Calculated properties

hexagonal perovskite Ba₃MgO₉Sb₂ by DFT-r2SCAN => mean Ba Bader volume 22.6 Å^3, mean Mg Bader volume 4.7 Å^3, mean Sb Bader volume 8.8 Å^3, mean O Bader volume 13.9 Å^3
Ca2Ag3AlSn4 (space group P-4m2) by DFT-r2SCAN => mean Ca Bader volume 15.9 Å^3, mean Ag Bader volume 24.8 Å^3, mean Al Bader volume 14.0 Å^3, mean Sn Bader volume 30.3 Å^3
B₄Mo₂Ti₃W (space group Amm2, #38) by DFT-r2SCAN => mean Ti Bader volume 9.3 Å^3, mean W Bader volume 15.0 Å^3, mean Mo Bader volume 14.7 Å^3, mean B Bader volume 10.2 Å^3
promethium(III) fluoride (PmF₃) (space group I4/mmm, #139) by DFT-r2SCAN => mean Pm Bader volume 14.4 Å^3, mean F Bader volume 10.3 Å^3
GaIn₂Y₆ (space group P6̄2m, #189) by DFT-r2SCAN => mean Y Bader volume 21.4 Å^3, mean In Bader volume 45.3 Å^3, mean Ga Bader volume 39.2 Å^3
FO₁₁V₆ (space group C2, #5) by r²SCAN+U => mean V Bader volume 7.0 Å^3, mean O Bader volume 11.5 Å^3, mean F Bader volume 11.0 Å^3
Mg₂Sb (space group P4/nmm, #129) by DFT-r2SCAN => mean Mg Bader volume 8.8 Å^3, mean Sb Bader volume 54.3 Å^3
NiPtSn₂ (space group P3̄m1, #164) by DFT-r2SCAN => mean Ni Bader volume 13.6 Å^3, mean Pt Bader volume 22.6 Å^3, mean Sn Bader volume 19.1 Å^3
O₇Ti₂V₂ (space group P1, #1) by r²SCAN+U => mean Ti Bader volume 7.7 Å^3, mean V Bader volume 8.5 Å^3, mean O Bader volume 14.4 Å^3
Sc₅Si₃ (space group I4/mcm, #140) by DFT-r2SCAN => mean Sc Bader volume 13.1 Å^3, mean Si Bader volume 29.8 Å^3
Ca₃Rh₉Si₂Sn₃ (space group P6̄2m, #189) by DFT-r2SCAN => mean Ca Bader volume 12.3 Å^3, mean Rh Bader volume 19.8 Å^3, mean Sn Bader volume 17.1 Å^3, mean Si Bader volume 10.4 Å^3
La2PtAg (space group P21/m) by DFT-r2SCAN => mean La Bader volume 23.8 Å^3, mean Pt Bader volume 31.7 Å^3, mean Ag Bader volume 28.4 Å^3
HfNi5As (space group P4/mmm) by DFT-r2SCAN => mean Hf Bader volume 12.1 Å^3, mean Ni Bader volume 12.6 Å^3, mean As Bader volume 15.3 Å^3
As₂LaPd₅ (space group Immm, #71) by DFT-r2SCAN => mean La Bader volume 21.6 Å^3, mean Pd Bader volume 17.8 Å^3, mean As Bader volume 16.6 Å^3
CrO₆SnV (space group P4₂nm, #102) by r²SCAN+U => mean Cr Bader volume 7.6 Å^3, mean Sn Bader volume 9.7 Å^3, mean V Bader volume 6.2 Å^3, mean O Bader volume 11.9 Å^3
Ni₂ScSi₄Y (space group Amm2, #38) by DFT-r2SCAN => mean Y Bader volume 14.3 Å^3, mean Sc Bader volume 11.3 Å^3, mean Ni Bader volume 15.2 Å^3, mean Si Bader volume 16.9 Å^3
β-Ga2O3 (space group C2/m) by DFT-r2SCAN => mean Ga Bader volume 7.8 Å^3, mean O Bader volume 12.3 Å^3
Mn3Ir (space group P4/mmm) by DFT-r2SCAN => mean Mn Bader volume 12.2 Å^3, mean Ir Bader volume 20.3 Å^3
Rh₃Sc (space group P6₃/mmc, #194) by DFT-r2SCAN => mean Sc Bader volume 9.3 Å^3, mean Rh Bader volume 16.7 Å^3
ClCrI₂ (space group C2/m, #12) by r²SCAN+U+rVV10 => mean Cr Bader volume 10.7 Å^3, mean I Bader volume 41.9 Å^3, mean Cl Bader volume 29.4 Å^3
ordered Hg₀.₅Cd₀.₅Se (space group Pmn2₁, #31) by r²SCAN+rVV10 => mean Hg Bader volume 27.2 Å^3, mean Cd Bader volume 22.2 Å^3, mean Se Bader volume 32.6 Å^3
IrMn₄Nb (space group F4̄3m, #216) by DFT-r2SCAN => mean Nb Bader volume 14.3 Å^3, mean Mn Bader volume 11.7 Å^3, mean Ir Bader volume 21.5 Å^3
cadmium selenate (CdSeO₄) (space group Pmn2₁, #31) by DFT-r2SCAN => mean Cd Bader volume 14.8 Å^3, mean Se Bader volume 8.1 Å^3, mean O Bader volume 14.6 Å^3
parawollastonite (CaSiO3) (space group P21/c) by DFT-r2SCAN => mean Ca Bader volume 12.1 Å^3, mean Si Bader volume 2.8 Å^3, mean O Bader volume 17.1 Å^3